Calculated properties

1. S diffusion along the coincidence interface of Cu(111) with Si-terminated 3C-SiC(111), matched at 13:9 surface cells, rotated by 13.9°, SiC strained by -1.4% and -1.4%: PBEsol (remark: the same calculation in r2SCAN missed its lab check; an idealized interface; may depend on the cell's width) activation energy difference relative to bulk diffusion, along the easiest direction 0.68 eV, lowest grain-boundary diffusion activation energy relative to bulk, including the segregation energy -0.47 eV
2. diffusion of Ru along the boundary of a Σ7 (321)[-111] symmetric tilt bicrystal of fcc Rh: r2SCAN (remark: this method missed its lab check; may depend on the cell's width; not relaxed in its magnetic state) activation energy difference relative to bulk diffusion, along the easiest direction -1.86 eV, lowest grain-boundary diffusion activation energy relative to bulk, including the segregation energy -1.91 eV
3. oxygen diffusing along a symmetric Σ3 (111)[1-10] tilt grain boundary in BCC molybdenum: RPBE (remark: the same calculation in r2SCAN missed its lab check; the path in the bulk is nearly flat, and its top is unsure) activation energy difference relative to bulk diffusion, along the easiest direction 1.35 eV, lowest grain-boundary diffusion activation energy relative to bulk, including the segregation energy -1.02 eV
4. F diffusion along the coincidence interface of Rh(111) with bcc Ta(110), 6:5 surface cells in registry, relative rotation 19.5°, tantalum strained by -0.4% and -2.4%: RPBE (remark: the same calculation in r2SCAN missed its lab check; an idealized interface; metastable, as the host can rebuild around the defect; may depend on the cell's width; the defect probably lies lower away from the interface) activation energy difference relative to bulk diffusion, along the easiest direction -1.71 eV, lowest grain-boundary diffusion activation energy relative to bulk, including the segregation energy -3.09 eV